First-principles data

DFT-LDA run on Ru5Nb2Ta2Ti in P4/mmm, (001) biaxial strain, ε = +1.5% finished: density of states within about 0.2 eV of the Fermi level = 1.023 states/eV per atom
DFT (PBE) run on ZrCu2P2 in P-3m1, -1.2% [0001] uniaxial strain finished: density of states within about 0.2 eV of the Fermi level = 0.136 states/eV per atom
DFT (PBEsol) run on Ag2PtCeMg4 in R-3m, -1% [11-20] uniaxial strain (remark: doubtful) finished: density of states within about 0.2 eV of the Fermi level = 1.575 states/eV per atom
WC run on ZnAgCa in C2/m, +1.5% biaxial strain in (001), no Poisson relaxation finished: density of states within about 0.2 eV of the Fermi level = 0.552 states/eV per atom, energy relative to the unstrained cell = 4.499 meV/atom, mean in-plane stress, positive in tension = 2.141 GPa